{"compound": "amorphous InGaZnO₄ with 6.9 OH groups/nm²", "system": "O atom (in C4H13HfN2O; bonded to H and Hf; accepting an H bond from O) of the adsorbed product of the step O-Hf(NMe2)3* + H2O → O-Hf(NMe2)2(OH)* + HNMe2 (earlier: Hf(NMe2)4 binds at O-H and loses NMe2 as HNMe2), coverage 0.86 per nm²", "method": "HSE06 ΔSCF on r2SCAN+rVV10 geometries", "remark": "its lab check passed, but had no case like this; one small patch, and a learned potential made the glass; the surface is metastable, as it has a lower form; the product may have lower forms", "core-level O 1s binding energy (from the vacuum level of the adsorbate-free surface, calibrated to one measured line) [eV]": 536.14, "core-level O 1s binding-energy shift (relative to the substrate's own line) [eV]": 1.60}
{"compound": "amorphous In-Ga-Zn oxide (In:Ga:Zn = 1:4:1)", "system": "O atom (bonded to 2 Ga and 2 Zn at 1.87 to 2.20 Å), defect-free, quenched sample 4", "method": "HSE06 on r2SCAN geometries", "remark": "such values missed their lab check; a learned potential made the glass", "quadrupole coupling C_Q of ¹⁷O [MHz]": -4.10}
{"compound": "Al(Me-AMD)(CH₃)₂ adsorbed on Al/Sc-terminated Al₃Sc(111)", "system": "Me-amd: N,N'-dimethylacetamidinate", "method": "r2SCAN+rVV10//rev-vdW-DF2", "remark": "the same calculation in rev-vdW-DF2 missed its lab check on binding energies", "harmonic free energy of adsorption at 10 Pa (200 °C) [eV]": 0.27}
{"compound": "adsorbate-free α-Al₂O₃(0001)", "system": "top Al atom (originally bonded to 3 O) carrying 3 Cl and 2 NMe3 (the surface has 3 H on its O atoms), 1.37 nm² cell", "method": "r2SCAN+rVV10", "remark": "a state may be metastable", "Bader charge of the Al atom [e]": 2.48, "total Bader charge of the ligands [e]": -2.46, "outward displacement of the Al atom [Å]": 3.81, "number of the Al atom's remaining bonds to the surface": 0}
{"compound": "O vacancy plus F close to the interface between monoclinic-phase HfO₂(001) and amorphous SiO₂", "system": "0.6 Å into the amorphous SiO2 from interface 1", "method": "hybrid DFT (HSE06)", "remark": "one site in one model", "net spin moment (charge state 0) [μB]": 1, "length of the F atom's shortest bond, to Si (charge state 0) [Å]": 1.659, "intrinsic atomic orbital (IAO) charge of the F atom (charge state 0) [e]": -0.48, "largest Hirshfeld spin of one atom, on Hf (charge state 0) [μB]": 0.35}
{"compound": "amorphous-state GaF₃", "system": "reaction Ga(HCOO)2* + F* → Ga vacancy + GaF(HCOO)2(g) at a top Ga atom (originally bonded to 5 F), 1.39 nm² cell", "method": "rev-vdW-DF2//r2SCAN+rVV10", "remark": "not checked against measurements; one site of one small amorphous model", "desorption energy of the etch product [eV]": 2.51}
{"compound": "gaseous CaO", "system": "name: calcium monoxide", "method": "G0W0@ωB97X-D3(BJ)//ωB97X-D3(BJ)", "remark": "not checked against measurements", "binding energy of occupied level 2 (counted from the highest, with levels of like energy grouped) [eV]": 6.6, "binding energy of occupied level 3 (counted from the highest, with levels of like energy grouped) [eV]": 21.9}
{"compound": "hafnium dioxide", "space_group": "Pca2₁, no. 29", "system": "Sr_Hf–N_O center, charge 0, spin 1/2, on the O site with 3 Hf at a mean 2.10 Å, about C1 symmetry, nucleus: Hf with 7 O at 1.99 to 2.66 Å and 1 N at 2.17 Å, 2.17 Å from the atom with the most spin", "method": "DD-PBE0 on HSE06 geometries", "remark": "the electron may be partly the host's own; the isotropic part lacks core polarization", "isotropic ¹⁷⁷Hf hyperfine coupling a [MHz]": -15.3, "axial ¹⁷⁷Hf hyperfine coupling b (A∥ = a + 2b) [MHz]": 0.94}